Within one-shot HSE06 on r2SCAN+rVV10 orbitals and geometries, a free-standing (110) film of 8 cation layers cut from monoclinic (P21/c) HfO2 (2×1 cell, bare) (remark: not checked against measurements; the k-mesh can miss a band edge) is found to have a mean IE of the two faces of 6.83 eV, a mean electron affinity of the two faces of 1.52 eV and a computed bandgap (counting any surface states) of 5.32 eV.

a free-standing (112) film of 8 cation layers cut from tetragonal (P42/nmc) ZrO2 (indexed on a 3.6 × 3.6 × 5.2 Å cell, 1×2 cell, bare) was studied in r2SCAN+rVV10 (remark: not checked against measurements; it may have no barrier to the lower form; only metastable; the k-mesh can miss a band edge), where its ionization potential (IP) at the face with the higher vacuum level equals 6.21 eV, its surface ionization potential on the side where the vacuum level lies lower equals 5.89 eV, its electron affinity (EA) at the higher-vacuum-level face equals 2.54 eV, its χ (surface with lower E_vac) equals 2.23 eV and its computed bandgap (counting any surface states) equals 3.66 eV.

an unsupported (100) nanosheet comprising 6 cationic layers of orthorhombic Pca21-Hf0.5Zr0.5O2 (polar axis c, Hf and Zr in alternate planes, with 1 HF taken up on each face per 26 Å² cell) was studied in HSE06 on r2SCAN+rVV10 geometries (remark: this method missed its lab check; sensitive to the arrangement of H; the k-mesh can miss a band edge), where its ionization energy from the bulk VBM at the positive polar surface equals 8.68 eV and its depth of the bulk valence band maximum below the vacuum level of the negative polar face equals 8.90 eV.